PET-OMAD-S (machine-learned potential) predicts that a neutral missing gallium atom (site 7 of 7) in InGa7PSb7 [Cm] (32-atom cell, μ_i = μ_i(pure element)) has an energy of formation of 1.90 eV.
mBEEF gives a neutral missing iron atom (next to 8 Fe) in Fe3Ir [Fm-3m] (Ir-rich limit, 32-atom supercell) (remark: doubtful: it includes the strain energy of another functional's geometry) an energy of formation of 1.63 eV.